transition-state theory on optB88-vdW//r2SCAN+rVV10 gives the reaction Ru(EtCp)2 → C14H17Ru* + H* (by C-H scission, on the surface's metal atoms; Ru(EtCp)2 = bis(ethylcyclopentadienyl)ruthenium) at a full inhibitor layer of methanesulfonic acid (bound by MeSO3H → CH3SO3* + ½ H2; 5.6 per nm²) on clean TiN(100) (1.78 nm² supercell, gas pressure 10 Pa) (remark: not checked against measurements; a surface atom is drawn up, over an unknown barrier; from a constrained structure, not a true saddle; its electronic state is in doubt; with estimated vibrations) an Arrhenius activation energy at 250 °C, relative to the adsorbed state of 6.57 eV, a log10 of the forward rate constant from the adsorbed state (s⁻¹) at 250 °C of -49.8 and a log10 of the reaction probability per surface collision at 250 °C of -60.9.